Formula  Space group  Case  Method  Remark  Substitution energy [eV]
TiS3  P21/m  iridium dopant on a sulfur site (Ir(S)) (site 2 of 3), 1 in 24  r2SCAN+D3(BJ)-ATM  -  2.88
UBi2O6  P-3m1  antimony dopant on a bismuth site (Sb(Bi)), 1 in 8  SevenNet-l3i5 (machine-learned potential)  -  0.11
FeSi-type PtAl  -  antimony dopant on a platinum site (Sb(Pt)), 1 in 16  r2SCAN  -  4.64
β-CoAl  -  germanium dopant on an aluminum site (Ge(Al)), 1 in 16  r2SCAN+SOC  -  1.24
1T-HfSe2  P-3m1  La substituting for Hf, 1 in 9  MACE-MPA-0+D3(BJ) (machine-learned potential)  -  0.23
SrSnS2  Pmc21  phosphorus dopant on a sulfur site (P(S)) (next to 4 Sn and 2 Sr), 1 in 16  MACE-MPA-0 (machine-learned potential)  -  1.47
pyrochlore Lu2Ge2O7  Fd-3m  aluminum dopant on a germanium site (Al(Ge)), 1 in 8  BEEF-vdW  doubtful: it includes the strain energy of another functional's geometry  -1.70
Cd6HgSe7  R3m  zinc dopant on a cadmium site (Zn(Cd)) (site 4 of 6), 1 in 18  HSE06  -  -0.12
Ru3CoNi2Al6  Amm2  gold dopant on a ruthenium site (Au(Ru)) (next to 8 Al, 2 Co, 1 Ni and 3 Ru), 1 in 6  vdW-DF3-opt2  doubtful: it includes the strain energy of another functional's geometry  0.69
Na2CdSTe  P3m1  Al substituting for Cd, 1 in 9  PBEsol  -  0.65
MgCu2SnTe4  P-42m  iodine dopant on a tellurium site (I(Te)), 1 in 16  HSE06  doubtful: it includes the strain energy of another functional's geometry  0.20
Cs2Tl3Br5  C2/m  indium dopant on a thallium site (In(Tl)) (6-fold site), 1 in 9  r2SCAN+rVV10  -  0.52
KNa2Cu3P2  R-3m  silver dopant on a copper site (Ag(Cu)), 1 in 12  optPBE-vdW  -  0.23
Li2ZnSnSe4  Pc  silver dopant on a lithium site (Ag(Li)) (site 1 of 2), 1 in 8  PET-OMat-S (machine-learned potential)  -  1.82
Mg5ZnN4  Pmmn  S substituting for N (6-fold site), 1 in 16  HSE06  doubtful: it includes the strain energy of another functional's geometry  0.41
Ga7AlN5P3  P3m1  arsenic dopant on a nitrogen site (As(N)) (site 5 of 5), 1 in 15  SevenNet-l3i5 (machine-learned potential)  -  2.02
Co2AlSi2  P-3m1  Cr substituting for Al, 1 in 6  HSE06  doubtful  1.86
HfTi5Nb2N8  I4/mmm  vanadium dopant on a titanium site (site 1 of 2), 1 in 10  HSE06  doubtful: the cell isn't fully relaxed  0.68
ε-VPO5  Cc  germanium dopant on a phosphorus site (Ge(P)), 1 in 4  LAK  doubtful: it includes the strain energy of another functional's geometry  5.03
CrSbSe3  Pnma  tin dopant on an antimony site (Sn(Sb)), 1 in 8  MACE-MPA-0 (machine-learned potential)  -  -0.47
Ti3Ni4  R-3  Hf substituting for Ti, 1 in 12  PBEsol  -  -0.10
L12 TiPt3  Pm-3m  Fe substituting for Ti, 1 in 8  r2SCAN  doubtful  2.05
LiNi2P2  I4/mmm  magnesium dopant on a lithium site (Mg(Li)), 1 in 5  PET-MAD-S 1.6 (machine-learned potential)  -  0.26
Mo2FeB2  P4/mbm  gallium dopant on a boron site (Ga(B)), 1 in 12  MACE-MPA-0 (machine-learned potential)  -  2.34